DFT results

[r²SCAN+rVV10] vacuum-separated HfO2 (111) slab containing 5 cation planes and constructed from the non-centrosymmetric orthorhombic structure (space group Pca2_1), polar axis c, with 1 × (O replaced by N on the positive face and H⁺ added on the negative face) per 45 Å² cell (remark: the same calculation in HSE06 missed its lab check; sensitive to the arrangement of H; the k-mesh can miss a band edge): ionization energy from the bulk VBM at the positive polar surface = 6.88 eV, ionization energy (IE) from the bulk VBM at the face with negative polarization charge = 6.51 eV
[B3LYP-D4/C-PCM with no outer waters] [Ce(C2H5NO2)(OH)(H2O)5]³⁺(aq), distorted dodecahedral, singlet, ligand bound by 2 carboxyl O, protonated at amine N; ligand, in any protonation state: glycinate: highest vibrational wavenumber in the harmonic approximation = 3823 cm⁻¹
[r²SCAN on r²SCAN+rVV10 geometries] free-standing wz-GaN(0001) (bulk space group P6_3mc, thickness of 7 cation layers), bare (remark: not checked against measurements; unsure, as the film's gap is nearly or fully closed in r2SCAN+rVV10): vacuum-level shift on going from the negatively to the positively polarised face = -2.30 eV
[rev-vdW-DF2] N2H4* on NH-precovered Rh(111), 7.9 NH nm⁻², 1.01 nm² cell (remark: the layer rearranges into a higher form than its reference, and a lower one may exist): minimum adsorbate–surface N–Rh distance = 2.18 Å, longest N–H bond in the adsorbed species = 1.03 Å, internal N-N bond length of the adsorbate = 1.45 Å
[ωB97M-V/SMD//B3LYP-D4] Si-O bond-breaking step in wet etching of low-k OSG (modeled by the Si(CH3)(OH)2-OSi(OH)3 cluster) by HF plus H3O⁺ in water, 3 further explicit waters, etchant at 1 mol/L, its parts already together, associative path (remark: this method missed its lab check): ΔG‡ of TS4 (Si–O bond scission) measured from the separated reactants at 25 °C = 39.8 kJ/mol, Gibbs free energy change from the separated reactants to the product complex at 25 °C = 10.1 kJ/mol
[r2SCAN meta-GGA] β-Ga2O3 in C2/m, F on O's site, threefold (two octahedral Ga neighbors) O site, charge +1: smallest eigenvalue of the on-site force-constant matrix of F = 3.9 eV/Å², middle eigenvalue of the on-site force-constant matrix of F = 4.4 eV/Å², maximum principal value of the onsite force-constant tensor Φii of the fluorine atom = 11.8 eV/Å²
[ωB97X-D3(BJ)] gaseous Bi(SiH3)2, name: bis(silyl)bismuth: Hirshfeld charge of the bismuth atom = 0.08 e, Hirshfeld charge on each silyl ligand = -0.04 e, Hirshfeld spin density on Bi = 0.86, Hirshfeld spin population on each silyl ligand = 0.07
[ωB97X-D3(BJ)] gaseous InH2(SMe), name: dihydrido(methanethiolato)indium: Hirshfeld charge of the indium atom = 0.46 e, Hirshfeld charge q per single-atom H ligand on the central In = -0.13 e, Hirshfeld charge on the methanethiolato ligand = -0.20 e
[RPBE on rescaled rev-vdW-DF2 geometries] NiAl(110) slab with one Ga atom substituted at the Al site 4.2 Å below its Al/Ni-terminated surface (remark: the same calculation in rev-vdW-DF2 missed its lab check on pure metals): E_subst for Ga replacing Al, with μ(Ga) = E(GaH3, gas) − (3/2)E(H2, gas) and μ(Al) = E(solid Al) per atom = -0.57 eV
[harmonic transition-state theory on r²SCAN+rVV10//rev-vdW-DF2] Al–ligand bond cleavage on Al-terminated Al3Ta(110) (Al(CH3CH(CH2)CH3)I* → AlI* + CH3CH(CH2)CH3*) (remark: the same calculation in rev-vdW-DF2 missed its lab check on barriers): decadic logarithm of the forward rate coefficient in s⁻¹ at 200 °C = 4.8, decadic logarithm of the forward rate coefficient in s⁻¹ at 300 °C = 6.1, decadic logarithm of the forward rate coefficient in s⁻¹ at 400 °C = 7.0
[BEEF-vdW on rescaled rev-vdW-DF2 geometries] RuAl(110) slab with one Cl atom substituted at the Al site 2.1 Å below its Al/Ru-terminated surface (remark: the same calculation in rev-vdW-DF2 missed its lab check on pure metals): substitution energy of Cl for Al (Cl referenced to gas-phase HCl minus ½ H2, Al to solid Al) = 5.02 eV, energy of the impurity at this site relative to the same kind of site 4.2 Å deep (negative means more stable here) = -0.13 eV
[r²SCAN+rVV10] methylated amorphous SiO2 with 2.8 × 10¹⁴ Si-CH3/cm² and 1.4 × 10¹⁴ OH/cm² (SiOCH model), reaction O-H* + Si(OH)(OtBu)3 → O-Si(OtBu)3* + H2O (Si(OH)(OtBu)3 = tris(tert-butoxy)(hydroxy)silane), 1.45 nm² cell (remark: one patch of a glass that a learned potential made; the slab may have a lower form): newly formed Si-O bond length in the product = 1.64 Å